{"formula": "amorphous Ga-Zn oxide (Ga:Zn = 1:2)", "case": "Zn atom (bonded to 4 O; 3.35 Å from the defect) at an O vacancy (charge 0; the missing O was bonded to 1 Ga and 3 Zn; nearest metals Zn at 1.5 Å, Ga at 1.7 Å, Zn at 2.2 Å, Zn at 2.2 Å and Zn at 3.3 Å)", "xc": "r2SCAN meta-GGA", "remark": "not checked against measurements; a learned potential made the glass; with the core hole its sign may differ", "initial-state Zn 1s core-level shift (CLS) from the mean Zn binding energy in the defect-free film [eV]": -0.05, "Zn 1s binding energy shift in the initial-state approximation, relative to the same atom without the defect [eV]": 0.12}
{"formula": "amorphous In-Zn-O with In:Zn = 1:3", "case": "Zn atom (bonded to 4 O; 2.35 Å from the defect) at interstitial H (charge +1; as a hydroxyl; nearest metals Zn at 2.3 Å, Zn at 2.5 Å, In at 2.6 Å, In at 2.9 Å and Zn at 2.9 Å)", "xc": "r2SCAN meta-GGA", "remark": "not checked against measurements; a learned potential made the glass; includes a lasting rearrangement of the glass; without the cell's charged background, about 0.2 eV higher per unit of positive charge; with the core hole its sign may differ", "initial-state Zn 1s core-level shift (CLS) from the mean Zn binding energy in the defect-free film [eV]": -0.01, "Zn 1s binding energy shift in the initial-state approximation, relative to the same atom without the defect [eV]": 0.18}